First-principles data

HISS gives V_Ga close to the interface of Al2O3 on the Ga-terminated (001) face of GaAs (6.1 Å into the GaAs from interface 1, the upper cation-terminated (001) face of GaAs against Al2O3, at a site bonded to 4 As, Fermi level at the VBM of GaAs, against α-Ga) (remark: one site in one model; the defect moves or rebonds away from this site; not converged with the cell's size; a hybrid's energy for a metal is a doubtful reference; not checked against measurements) an E_form(q = +1) of 3.48 eV.

r2SCAN predicts that the F_O defect in a-In-Ga-Zn-O with a cation ratio of In:Ga:Zn = 5:1:3 (fourfold-coordinated O site, originally 1.92 Å from Ga, 2.14 Å from Zn, 2.26 and 2.28 Å from two In, Fermi level at the bottom of the conduction band, ½F2 and ½O2 as references) (remark: a learned potential made the glass; not checked against measurements; one site in one model) has an E_form, charge state +1 of -1.12 eV.

HSE06 gives a vacant Ge site near the boundary between Al2O3 and a Ge(001) substrate (0.6 Å into the Ge from interface 1, the upper (001) face of Ge against Al2O3, at a site bonded to 2 Ge + 2 O, Fermi level at the VBM of Ge, against Ge) (remark: one site in one model; the defect moves or rebonds away from this site; its rebonding leaves an atom further out short of a bond; not converged with the cell's size; not checked against measurements) an E_form(q = -3) of 3.05 eV and an E_form(q = -4) of 3.46 eV.

rev-vdW-DF2 gives the SiI2OCH(CH3)2–TiSi2(131) adsorption system (Strukturbericht C54 substrate, Si/Ti termination, Miller indices in the a < b < c setting) (remark: this method missed its lab check; some starts fell apart, so it may be short-lived) a ΔE_form against gas-phase CH4, H2O, SiH4, HI and H2 of -2.90 eV.

DD-PBE0 gives the F_O defect in a-In-Ga-Zn-O with a cation ratio of In:Ga:Zn = 2:3:1 (on a threefold O site with Ga (1.87, 1.93 Å) and In (2.18 Å) neighbors in the defect-free host, Fermi energy at the conduction band edge, with respect to ½F2 and ½O2) (remark: a learned potential made the glass; not checked against measurements; one site in one model) an E_form, charge state -1 of 1.18 eV.

rev-vdW-DF2 gives AlHF on the Al-terminated (110) surface of D0₂₃ ZrAl3 (remark: this method missed its lab check) a formation energy using bulk aluminum and the gas-phase HF molecule as references of -2.08 eV.

r2SCAN+rVV10//rev-vdW-DF2 predicts that Ir(cyclo[CCHCHCHCH]) adsorbed on Ir(100) (remark: the same calculation in rev-vdW-DF2 missed its lab check; an adsorbate's ring lies on the surface, and has nearly left its metal) has an energy of formation from Ir(s), CH4(g) and H2(g) of 5.16 eV.

optB88-vdW//rev-vdW-DF2 gives CHOH/Ru(10-15) precovered with p-cymene at a density of 0.6 nm⁻² (1.69 nm² cell, cymene: p-cymene) (remark: the same calculation in rev-vdW-DF2 missed its lab check on clean surfaces; the search may have missed a lower arrangement of the layer) a reaction energy to form it from the gases CH4, H2O and H2 of 0.79 eV.

RPBE//rev-vdW-DF2 gives Ni(cyclo[CCHCHCHCH])(NO) adsorbed on Ni/Si-terminated NiSi(010) (axes b < a < c) (remark: the same calculation in rev-vdW-DF2 missed its lab check; an adsorbate's ring lies on the surface, and has nearly left its metal) a formation energy with Ni(s), CH4(g), NH3(g), H2O(g) and H2(g) as reference species of 8.93 eV.

HSE06 gives an interstitial H atom near the interface of Al2O3 with Al0.25Ga0.75N(0001) (at 2.1 Å from interface 2 into amorphous Al2O3 (Al0.25Ga0.75N (000-1), N face, against Al2O3), q = +1: bonded to 1 O, q = -1: bonded to 2 Al, EF at the VBM of Al0.25Ga0.75N, relative to the isolated H2 molecule) (remark: one site in one model; its depth differs with its charge; not checked against measurements) an E_form(q = -1) of 3.86 eV.

r2SCAN gives an O vacancy near the interface of amorphous ZrO2 on amorphous SiO2 (2.0 Å into the amorphous ZrO2 from interface 2, at a site bonded to 3 Zr, Fermi level at the VBM of amorphous ZrO2, against O2 molecules) (remark: one site in one model; not checked against measurements) an E_form(q = 0) of 5.97 eV.

HSE06 gives interstitial O near the interface of GeO2 on Ge(001) (1.2 Å into the Ge from interface 1, bonded to 2 Ge at charge 0, bonded to 2 Ge at charge -2, Fermi level at the VBM of Ge, against O2 molecules) (remark: one site in one model; its rebonding leaves an atom further out short of a bond; not converged with the cell's size; its depth differs with its charge; not checked against measurements) an E_form(q = -2) of -0.02 eV.

HISS gives a Ga vacancy near the GaN(0001)/HfO2 interface (6.1 Å into GaN from interface 1, Ga-face (0001) GaN against HfO2, site bonded to 4 N, EF at the GaN VBM, μ_Ga from α-Ga) (remark: one site in one model; a broken-symmetry spin state; a hybrid's energy for a metal is a doubtful reference; not checked against measurements) an E_form(q = +1) of 6.70 eV.

HISS gives missing O atom near the interface of amorphous La2O3 with amorphous SiO2 (d = 0.5 Å from interface 1 into a-La2O3, first shell 2 La / 1 Si, EF = EV (a-La2O3), μ ref. O2 molecule) (remark: one site in one model; not converged with the cell's size; not checked against measurements) an E_form(q = +1) of 3.24 eV.

HISS gives N on O's site near the interface of amorphous HfO2 on amorphous InGaZn4O7 (2.8 Å into the amorphous HfO2 from interface 2, at a site bonded to 3 Hf + 1 Zn, Fermi level at the VBM of amorphous InGaZn4O7, against N2 molecules and O2 molecules) (remark: one site in one model; includes a wider rearrangement of the stack; not checked against measurements) an E_form(q = +3) of -2.03 eV and an E_form(q = +2) of -0.15 eV.

r2SCAN gives the O interstitial near the SiO2/Si(001) interface (model 2) (1.5 Å into the Si from interface 1, bonded to 2 Si at charge 0, Fermi level at the VBM of Si, against O2 molecules) (remark: one site in one model; not checked against measurements) an E_form(q = 0) of -4.71 eV.